Calculated properties

## (1 0 0) tetragonal Ag2CaGe2 surface (No. 139), 4.3 Å thick layer
r²SCAN results
specific surface energy: 0.96 J m⁻²

## La2Pd2Au3 (C2/m), (001) surface, 13.4 Å film
HSEsol results
remark: doubtful: it includes the strain energy of another functional's geometry
specific surface energy: 1.30 J m⁻²

## Rb2ZnAsH (P21/m), (100) surface, 13.4 Å film
BEEF-vdW results
remark: doubtful: it includes the strain energy of another functional's geometry
specific surface energy: 0.17 J m⁻²

## (1 1 0) tetragonal MoSi6TaW surface (No. 107), 4.5 Å thick layer
rev-vdW-DF2 results
remark: doubtful: it includes the strain energy of another functional's geometry
specific surface energy: 2.41 J m⁻²

## (0 0 1) monoclinic AsPd2Se surface (No. 14), 5.7 Å thick layer
AM05 results
remark: doubtful: it includes the strain energy of another functional's geometry
specific surface energy: 0.87 J m⁻²

## (0 0 1) orthorhombic Mg2RhSr surface (No. 63), 4.0 Å thick layer
r²SCAN results
specific surface energy: 0.78 J m⁻²

## (10-10) rhombohedral AuRh4Ti3 surface (No. 166), 6.3 Å thick layer
r²SCAN results
specific surface energy: 2.08 J m⁻²

## (11-20) rhombohedral ordered Cd0.25Hg0.75Te surface (No. 160), 9.2 Å thick layer
PET-OMat-S (machine-learned potential) results
specific surface energy: 0.12 J m⁻²

## (10-10) trigonal Au3Rh2Zn4 surface (No. 164), 3.7 Å thick layer
HSE06 results
remark: doubtful: it includes the strain energy of another functional's geometry
specific surface energy: 1.32 J m⁻²

## LaIr2Ge2 (P4/nmm), (100) surface, 4.3 Å film
optB88-vdW results
remark: doubtful: it includes the strain energy of another functional's geometry
specific surface energy: 1.34 J m⁻²

## LaFeAl4 (Pmma), (001) surface, 20.7 Å film
LDA results
remark: doubtful: it includes the strain energy of another functional's geometry
specific surface energy: 1.32 J m⁻²

## (1 0 0) monoclinic AgInTi surface (No. 12), 14.3 Å thick layer
r²SCAN results
specific surface energy: 1.23 J m⁻²